{"formula": "W impurity in the Σ17 (410)/[001] symmetrical tilt grain boundary of fcc Cu", "case": "energetically preferred site, 0.79 nm² of boundary area per solute atom", "xc": "r²SCAN", "solute-to-nearest-Cu distance for the W solute [Å]": 2.63, "Bader charge of the W solute [e]": 0.64, "Hirshfeld magnetic moment of the tungsten solute [μ_B]": 0.00, "Voronoi cell volume of the W solute [Å^3]": 14.6}